Simulation summary

| formula | symmetry | case | method | remark | result |
|---|---|---|---|---|---|
| amorphous indium gallium oxide (In:Ga = 1:2 in atomic ratio) with interstitial hydrogen | - | averaged across sites | r²SCAN | a learned potential made the glass; not checked against measurements; the RPA puts such levels lower in energy | depth of the (+1/-1) level below the conduction band edge with only the hydride included in charge state -1 -0.90 eV |
| low-density a-InGaZnO4 (ρ = 5.53 g/cm³) | - | Ga atom (bonded to 5 O; 2.94 Å from the defect) at interstitial H (charge +1; as a hydroxyl; nearest metals In at 2.5 Å, Zn at 2.6 Å, Zn at 2.8 Å, Ga at 2.9 Å and Zn at 3.2 Å) | LAK on r2SCAN geometries | such values missed their lab check; a learned potential made the glass | ⁷¹Ga C_Q -17.4 MHz |
| cleavage of the In–P bond by HCl in water for the In(OH)2(H2O)-PH2 cluster model of InP | - | explicit solvation by 3 extra waters, 1 molar etchant in preassociated form, bond from metal to entering group formed first | ωB97M-V/SMD//B3LYP-D4 | this method missed its lab check; includes the metal's uptake of water; the metal may hold too few waters | free energy of the pre-reaction complex with respect to the isolated reactants at 25 °C -49.5 kJ/mol; Gibbs free energy of the first transition state (In-Cl bond formation) relative to the separated reactants at 25 °C -38.8 kJ/mol; relative Gibbs energy of intermediate 1 (bond intact, new group other than H2O on the metal center, 25 °C, separated reactants = 0) -74.3 kJ/mol; ΔG‡(TS2, H transfer) measured from the separated reactants at 25 °C 19.7 kJ/mol; ΔG(IM2) relative to isolated reactants (bond unbroken, new metal-bound group other than H₂O, T = 25 °C) -41.7 kJ/mol; ΔG(separated reactants → In-P cleavage TS3) at 25 °C -41.1 kJ/mol |
| layered hexagonal GaN co-doped with 16.7 cat% Mg and 16.7 cat% Si, held flat | - | fully relaxed, single Ga32Mg8Si8N48 SQS | r²SCAN | not checked against measurements | lattice parameter a 3.309 Å; unit-cell dimension along the c axis 4.564 Å |
| MoCl5 adsorbate on a substrate-free MoS2 monolayer | - | molecularly adsorbed at 0.72 per nm² | r2SCAN+rVV10 | - | shortest adsorbate-surface Cl(ads)···S(surf) contact (non-bonded) 3.48 Å; largest Mo-Cl bond length change upon adsorption 0.014 Å |
| H atom loss from gaseous RuH(PF3)2 to form Ru(PF3)2 | - | - | r2SCAN-D4//ωB97X-D3(BJ) | not checked against measurements; a ground state's spin is unsure | 0 K bond dissociation energy 2.84 eV |
| otherwise H-covered Si(001)-2×1 | - | reaction GeH2(g) → GeH2* (addition to dangling bonds; the Ge atom bridges the two sites) at the two atoms of one dimer (bare Si and bare Si), 2.36 nm² cell | rev-vdW-DF2//r2SCAN+rVV10 | not checked against measurements | E(product) − E(separated reactants) -2.78 eV |
| amorphous gallium zinc oxide (Ga:Zn = 1:2 in atomic ratio) with interstitial oxygen | - | peroxide when q = 0, with d(O–Zn) = 1.92, 2.08 Å for one O, d(O–Ga) = 1.88 Å and d(O–Zn) = 2.03 Å for the other | r²SCAN | a learned potential made the glass; not checked against measurements, and a related check on crystals missed; the RPA puts such levels lower in energy; one site in one model; includes a lasting rearrangement of the glass | charge-state transition level (0/2-) under the CBM 1.16 eV |
| tetragonal Mo2N | I41/amd | substitutional nickel impurity at the nitrogen site (Ni_N) | RPBE on r2SCAN geometries | not checked against measurements; the host's order may not be its lowest; the perfect host can distort, which makes this less sure; the ideal crystal is unstable in this method | solution energy of Ni relative to bulk Ni and N2 3.16 eV |
| elementary step CO2* → CO* + O* on O-covered Rh(211) with 15.0 preadsorbed O atoms per nm² | - | 1.07 nm² surface supercell | harmonic transition-state theory on RPBE//rev-vdW-DF2 | the surface itself rearranges; the barrier may be too high, as the path starts above the reactants' lowest state; the layer rearranges into a higher form than its reference, and a lower one may exist; the search may have missed a lower arrangement of the layer | log10 of the forward rate constant in s⁻¹ at 200 °C -23.2; log10 of the forward rate constant in s⁻¹ at 300 °C -17.3; log10 of the forward rate constant in s⁻¹ at 400 °C -13.2 |
| amorphous HfO2 with 6.7 F/nm² | - | reaction HfI3* + F* + HI(g) → HfI4* + HF(g) at a top Hf atom (originally bonded to 5 F and 1 O), surface unit cell of 1.19 nm² | ωB97M-V//r2SCAN+rVV10 | not checked against measurements; a state may be metastable; one patch of a glass that a learned potential made; the surface is metastable, as it has a lower form | reaction energy for uptake of the ligand 0.18 eV |
| an N vacancy near the interface of Si3N4 on the polar faces of GaN | - | 6.0 Å into the GaN from interface 2, the N face, (000-1), of GaN against Si3N4, at a site bonded to 4 Ga | HSE | one site in one model; a metastable level; this method missed its lab check | defect transition level above the valence band of GaN for charge +3 → +2, without lattice relaxation after the transition 1.31 eV; Franck-Condon shift in the final state of the +3 → +2 charge transition 0.90 eV; ΔQ (+3/+2) 3.9 amu^½ Å |
| Sn-doped m-HfO2 (space group P21/c), 6.25 cat.% Sn, with uncompensated O vacancies at 1.56% of O sites | - | fully relaxed, single Hf30Sn2O63 SQS | HSE | not checked against measurements | pseudocubic short-axis length 5.118 Å; intermediate pseudocubic lattice parameter 5.173 Å; longest cell edge in the pseudocubic setting 5.312 Å |
| (La + P)-doped rutile TiO2 (8-f.u. cell, Ti sites substituted with 1 La and 1 P) | - | configuration: lowest energy found, geometry: stress-free, space group: P1, axes: ideal rutile with a ≤ b, single domain, 0 K, fixed strain | r2SCAN+rVV10 with PBEsol's Born charges and ε∞ | this method missed its lab check; the rutile cell is partly reconstructed; undoped rutile TiO2 comes out much too soft | ΔD/(ε0 ΔE) along c between E = ±1 MV/cm 28.2; induced polarization along c at 1 MV/cm 2.41 μC/cm2; stored energy density at 1 MV/cm along the c axis 1.20 J/cm³ |
| 3C-SiC | F-43m | Mn on C's site, charge +1, 2 unpaired electrons, Mn relaxed off the site, like an interstitial beside a vacancy, no free-carrier scattering, 1e20 defects/cm³ | r2SCAN + T-matrix and Boltzmann transport | this method missed its lab check on dopants that give free carriers; the defect's scattering is probably a little low; leaves out scattering by the defect's spin or reorientation | average defect scattering rate of 2 THz phonons from the force-constant difference alone 0.26 ns⁻¹; average defect scattering rate of 3 THz phonons from the force-constant difference alone 1.5 ns⁻¹; average defect scattering rate of 4 THz phonons from the force-constant difference alone 6.0 ns⁻¹; average defect scattering rate of 6 THz phonons from the force-constant difference alone 69 ns⁻¹; average defect scattering rate of 8 THz phonons from the force-constant difference alone 220 ns⁻¹; average defect scattering rate of 12 THz phonons from the force-constant difference alone 140 ns⁻¹ |
| H-transfer step from adsorbed CH3CHOH to the Ru(0001) surface, CH3CHOH* → CH2CHOH* + H* | - | - | r2SCAN+rVV10//rev-vdW-DF2 | not checked against measurements | energy of reaction with all species adsorbed separately -0.53 eV |
| InGaZnO4 (space group R3m) with 6.25% Ge substitution on the In sublattice (7.7×10²⁰ cm⁻³) | - | crystalline, Ga and Zn in distinct layers, ordered neutral dopants, lattice constants fixed at pristine r2SCAN values, SOC neglected | LAK on r2SCAN geometries | the same calculation in HSE06 missed its lab check | calculated dopant-induced band-gap change ΔEg between host-derived band edges -0.101 eV |
| V_O in a-Ga-Zn-O (Ga:Zn = 1:1) | - | sample #2, 162 atoms | HSE06 + transition-state theory with r2SCAN prefactors | a learned potential made the glass; not checked against measurements; corrected for the glass's own relaxation | activation energy of diffusion for the defect in the +2 charge state, 100–400 °C 1.75 eV; log10 of the pre-exponential factor of the diffusion coefficient in cm²/s, q = +2, from 100 to 400 °C -2.1 |
| isolated system of one neutral tungsten atom and one neutral rhenium atom | - | lowest-energy electronic solution found, vs. two non-interacting atoms | scalar-relativistic PBE0 | not checked against measurements; lacks spin-orbit coupling, which matters here | pair potential V(r) at r = 1.1 Å 159.9 eV; pair potential V(r) at r = 1.2 Å 94.41 eV; pair potential V(r) at r = 1.3 Å 54.49 eV; pair potential V(r) at r = 1.4 Å 30.09 eV; pair potential V(r) at r = 1.5 Å 15.33 eV; pair potential V(r) at r = 1.6 Å 6.592 eV |
| HfZrO4 | Pc | Pt on Hf's site, polar orthorhombic phase, Hf and Zr in alternate (001) planes, charge 0, atom: Pt with 6 O at 2.00 to 2.11 Å, part of the defect | r²SCAN | - | ground-state Bader charge of Pt 1.52 e |
| a-SiO2 with chemisorbed Ru(CO)3(tmm·H) (OH: 4.1 nm⁻², bound through O, formed from Ru(tmm)(CO)3 + O-H*) | - | reaction Ru(CO)3(tmm·H)* + H2 → RuH(CO)3(tmm·H)* + H* (with that H on an atom that held the fragment), 1.45 nm² surface unit cell | optB88-vdW//r2SCAN+rVV10 | not checked against measurements; one patch of a glass that a learned potential made; the slab has a lower form | reaction barrier from the adsorbed state 1.31 eV; ETS relative to the separated reactants 1.18 eV |
| amorphous indium gallium oxide (In:Ga = 2:1 in atomic ratio) with interstitial oxygen | - | at a site where it rests at charge 0 as a peroxide ion, with O bonded to In at 2.18 Å, In at 2.23 Å, In at 2.26 Å, and O bonded to In at 2.17 Å, In at 2.43 Å, In at 2.56 Å, Fermi level at the conduction band minimum, against ½O2 | HSE | a learned potential made the glass; not checked against measurements, and a related check on crystals missed; one site in one model | defect formation energy, q = 0 1.16 eV; defect formation energy, q = -2 -0.38 eV |
| clean GaN(10-10) surface | - | etch step *NH2 + *NH → *N + NH3(g) (NH3 forming from NH2 and a neighbouring NH; once the site has reacted with 3 HF), 0.99 nm² supercell | RPBE//r2SCAN+rVV10 | not checked against measurements; the initial surface may have a lower form | reaction barrier height 2.86 eV; reverse barrier height measured from the adsorbed product state 0.69 eV |
| alpha-quartz GeO2 | P3121 | Fe on Ge's site | HSE | this method missed its lab check | maximum stable charge state, q_max 1 e; lowest stable charge state -1 e |
| gas-phase reaction Ir(hfac)(C2H4)2 → Ir(hfac)(C2H4) + C2H4 | - | hfac: hexafluoroacetylacetonato | a collision-limit estimate on PBE0-D3(BJ) | not checked against measurements | log10 of an upper bound on the high-pressure rate constant in s⁻¹ at 200 °C -6.7; log10 of an upper bound on the high-pressure rate constant in s⁻¹ at 300 °C -2.1; log10 of an upper bound on the high-pressure rate constant in s⁻¹ at 400 °C 1.0 |
| (benzene)(1,3-cyclohexadiene)ruthenium adsorbed on W(110), with half a layer of O in threefold hollows (2×1) | - | molecularly adsorbed at 0.88 per nm² | r2SCAN+rVV10 | at best metastable, as a reacted form is lower in r2SCAN+rVV10 | net QTAIM charge of the adsorbate 0.09 e; adsorbate-induced work-function shift, Δφ -0.88 eV |
| Br atom loss from gaseous GeCl2Br to form GeCl2 | - | - | PBE0-D3(BJ)//ωB97X-D3(BJ) | not checked against measurements | 0 K bond dissociation energy 1.51 eV |
| H-transfer step from adsorbed CH3N(C)CHCN(CH)CH3 to the Co(0001) surface, CH3N(C)CHCN(CH)CH3* → CH3N(C)CHCN(C)CH3* + H* | - | - | harmonic transition-state theory on r2SCAN+rVV10//rev-vdW-DF2 | the same calculation in rev-vdW-DF2 missed its lab check on barriers | log10 of the forward rate constant in s⁻¹ at 200 °C 9.0; log10 of the forward rate constant in s⁻¹ at 300 °C 9.8; log10 of the forward rate constant in s⁻¹ at 400 °C 10.3; log10 of the backward rate constant in site⁻¹ s⁻¹ at 300 °C and unit coverages 7.3 |
| OH/NiSi(010), clean surface, Pnma setting (b shortest) | - | molecularly adsorbed at 0.89 per nm² | RPBE | the thin slab distorts; the surface is metastable, as it has a lower form | minimum O-Si distance between adsorbate O and surface Si 1.68 Å |
| [MoOF5(OH)]²⁻(aq) + HF(aq) ⇌ [MoOF6]²⁻(aq) + H2O | - | - | PBE0-D3(BJ)/SMD//B3LYP-D4 with 12 explicit outer waters | not checked against measurements, and ωB97M-V/SMD's mean absolute error on binding constants is 1.8 log units | log10 equilibrium constant (25 °C) 4.0 |
| Ge–O scission by HF(aq) + H3O⁺(aq) in the GeF3-OSiH3 cluster representing the oxide of SiGe | - | 3 extra explicit H2O, [preassociated etchant] = 1 M, associative mechanism | ωB97M-V/SMD//B3LYP-D4 | this method missed its lab check; in ωB97M-V/SMD it lies below a neighboring minimum, so is no barrier from that side | G(TS3, H transfer) − G(isolated reactants) at 25 °C -28.9 kJ/mol |
| reaction Ir(EtCp)(chd)(g) + 26 H2O(g) → Ir(s) + 13 CO2(g) + 69/2 H2(g) | - | chd: 1,3-cyclohexadiene | optB88-vdW//rev-vdW-DF2 | this method missed its lab check, putting depositions too far uphill | ZPE-uncorrected reaction energy (electronic energies only) 10.14 eV; Gibbs free energy change at 200 °C for gaseous reactants and products each at 1 bar -6.47 eV; Gibbs free energy change at 300 °C for gaseous reactants and products each at 1 bar -8.66 eV; Gibbs free energy change at 400 °C for gaseous reactants and products each at 1 bar -10.95 eV |